monoclinic potassium silver cobalt fluoride K₂AgCoF₆ (#14) was studied in r²SCAN+rVV10, where its ΔE_f equals -2.42 eV atom⁻¹.
Within HSE, monoclinic sodium nickel fluoride Na₅Ni₃F₁₈ (#5) is found to have a ΔE_f of -2.07 eV atom⁻¹.
Cs3Mo2HBr8 (Cm) was studied in r²SCAN+U+rVV10, where its ΔE_f equals -1.32 eV atom⁻¹.
Within r²SCAN, tetragonal LuFe₁₂ intermetallic (#139) is found to have a ΔE_f of 0.01 eV atom⁻¹.
monoclinic cesium copper tantalum selenide Cs₂CuTaSe₄ (#5) was studied in HSE, where its ΔE_f equals -1.14 eV atom⁻¹.
Within r²SCAN+rVV10, triclinic cesium rhodium niobium telluride Cs₂Rh₃Nb₃Te₁₂ (#1) (no spin) is found to have a ΔE_f of -0.64 eV atom⁻¹.
rhombohedral iron rhodium silicide Fe₂RhSi (#166) was studied in r²SCAN, where its ΔE_f equals -0.44 eV atom⁻¹.
Within r²SCAN, monoclinic calcium lutetium tantalum oxide Ca₂LuTaO₆ (#14) is found to have a ΔE_f of -3.48 eV atom⁻¹.
tetragonal tungsten manganese cobalt silicide WMn₂Co₄Si (#123) was studied in r²SCAN, where its ΔE_f equals -0.23 eV atom⁻¹.
Within r²SCAN, trigonal palladium silver boride Pd₆Ag₂B (#164) is found to have a ΔE_f of -0.18 eV atom⁻¹.
Within r²SCAN+rVV10, Ac4Te5S (P21/m) is found to have a ΔE_f of -2.00 eV atom⁻¹.
U2TaN3 (P63/mmc) was studied in r²SCAN, where its ΔE_f equals -1.42 eV atom⁻¹.
hexagonal titanium nickel arsenide Ti₂NiAs₂ (#194) was studied in GGA-PBE, where its ΔE_f equals -0.77 eV atom⁻¹.
tetragonal K₂Sr(O₂)₂ (#115) was studied in r²SCAN, where its ΔE_f equals -1.37 eV atom⁻¹.
Th2Ni2In (P4/mbm) was studied in GGA-PBEsol, where its ΔE_f equals -0.52 eV atom⁻¹.
Within r²SCAN, cubic V₃Os intermetallic (#225) is found to have a ΔE_f of -0.42 eV atom⁻¹.
Within r²SCAN+U, triclinic nickel aluminum oxide Ni₄AlO₈ (#2) is found to have a ΔE_f of -1.32 eV atom⁻¹.
orthorhombic lithium hafnium oxide Li₄HfO₄ (#63) was studied in HSE, where its ΔE_f equals -2.50 eV atom⁻¹.
Within r²SCAN, chalcopyrite GaAs₀.₅P₀.₅ (#122) is found to have a ΔE_f of -0.49 eV atom⁻¹.
Within r²SCAN+rVV10, monoclinic Pb₃Re₂O₈F₄ (#5) is found to have a ΔE_f of -1.99 eV atom⁻¹.
Within r²SCAN, rhombohedral lithium dysprosium sulfide Li₅DyS₄ (#166) is found to have a ΔE_f of -1.72 eV atom⁻¹.
CoIr (P4/mmm) was studied in GGA-PBEsol, where its ΔE_f equals 0.03 eV atom⁻¹.
Within HSE, LiYCdAs2 (P3m1) is found to have a ΔE_f of -1.00 eV atom⁻¹.
monoclinic LiMnGe₂O₆ (#15) was studied in r²SCAN+U, where its ΔE_f equals -2.01 eV atom⁻¹.
tetragonal sodium yttrium molybdenum oxide NaYMo₂O₈ (#89) was studied in r²SCAN, where its ΔE_f equals -2.58 eV atom⁻¹.
As measured, CuO (tenorite, C2/c) has a formation enthalpy of -156.1 kJ/mol (298.15 K). Within r²SCAN, monoclinic copper oxide CuO (#15) is found to have a ΔE_f of -0.67 eV atom⁻¹.
monoclinic TlTeF₅ (#6) was studied in GGA-PBEsol, where its ΔE_f equals -2.06 eV atom⁻¹.
Within r²SCAN+D4, orthorhombic AgHgSBr (#51) is found to have a ΔE_f of -0.37 eV atom⁻¹.
NiAs-type NiPb was studied in r²SCAN, where its ΔE_f equals 0.07 eV atom⁻¹.
FeCo2NiAl2 (P-3m1) was studied in r²SCAN, where its ΔE_f equals -0.47 eV atom⁻¹.
tetragonal cesium thallium vanadium fluoride Cs₂Tl₂V₃F₁₃ (#123) was studied in r²SCAN+U, where its ΔE_f equals -2.91 eV atom⁻¹.
Within r²SCAN, orthorhombic sodium thallium oxide Na₅TlO₄ (#30) is found to have a ΔE_f of -1.31 eV atom⁻¹.